Simulation summary

crystal  space group  case  functional  remark  result
Mo7Ag  P4/mmm  -  HSE06 hybrid DFT  -  density of electronic states g(E) within roughly 0.4 eV on either side of the Fermi level 0.642 states/eV per atom
CHf₂Pb MAX phase  -  -  MACE-MPA-0 (machine-learned potential)  -  heat of formation -0.68 eV atom⁻¹
MnO₈Sb₂Sn  Cmmm  neutral vacancy on the oxygen sublattice (V(O)) (next to 1 Mn, 1 Sb and 1 Sn), supercell size: 24 atoms, reference: pure elements  r2SCAN meta-GGA  not the ground state  formation energy E_f 3.57 eV
Zr2Ni2Sn  P42/mnm  (100) surface, 10.5 Å film  SOGGA  doubtful: it includes the strain energy of another functional's geometry  surface energy γ 2.17 J/m²
W2Au10ZnPd3  Amm2  -  r2SCAN meta-GGA  -  heat of formation 0.16 eV atom⁻¹
Ti2Si  I4/mcm  (100) surface, 15.2 Å film  HSE06 hybrid DFT  doubtful: it includes the strain energy of another functional's geometry  surface energy γ 2.94 J/m²
hafnium molybdenum arsenide (HfMoAs)  P6̄2m  (101̄0) facet, 6.1 Å slab  r2SCAN meta-GGA  -  average nearest-neighbour interatomic distance 2.612 angstrom; separation of the film's two opposite outermost atomic planes 4.472 angstrom; min. internuclear distance 2.472 angstrom
NbRh₅ intermetallic  -  slab cut parallel to the (100) plane, thickness ≈ 8 Å, Mo substituted for the outermost Nb  DFT (PBEsol)  -  work function Φ 5.00 eV
Br₃Cs₂F₂IRu  Fmm2  -  HSE06 hybrid DFT  -  max. atomic spin moment ms 1.716 Bohr magnetons
Ba₂Pd₃In intermetallic  R3̄m  neutral nitrogen in an interstitial position (Nᵢ), supercell size: 24 atoms, reference: pure elements  TM  doubtful: it includes the strain energy of another functional's geometry  formation energy E_f 0.62 eV
scandium indium nitride (Sc₂InN₃)  Pmmm  neutral scandium on the indium site (Sc(In)), supercell size: 48 atoms, reference: pure elements  DFT (PBEsol)  -  formation energy E_f -4.74 eV
palladium niobium sulfide (PdNb₂S₆)  C2/m  neutral palladium interstitial (Pdᵢ), supercell size: 27 atoms, reference: pure elements  HSE06 hybrid DFT  doubtful: it includes the strain energy of another functional's geometry  formation energy E_f -0.07 eV
magnesium hafnium indium nitride (MgHf₄InN₂)  P6̄m2  -  r2SCAN meta-GGA  -  cell parameter a 3.234 angstrom; c-axis length 15.00 angstrom
palladium nickel tin germanide (Pd₂Ni₂SnGe)  P1̄  -  DFT (PBEsol)  -  computed energy gap 0.00 eV
Al₂BeN₄Si  I4̄2m  gallium-for-aluminum substitution (Ga(Al)), 1 out of 16  HSE06 hybrid DFT  -  computed widest band gap in the vicinity of the Fermi level 4.707 eV; computed E_LUMO − E_HOMO 4.707 eV
L12 Pt3In  Pm-3m  Rh substituting for In, 1 in 8  LAK  doubtful: it includes the strain energy of another functional's geometry  energy of substitution 2.22 eV